First-principles data

Crystal & Symmetry & Functional & Result \\
\hline
TmBaLiCl$_6$ & #163 & r²SCAN+rVV10 & volume 28.2 Å³ per atom \\
Na2PdO2 & Immm & DFT-r2SCAN & nearest neighbours (Pd–O) 2.04 Å; nearest neighbours (Na–O) 2.31 Å \\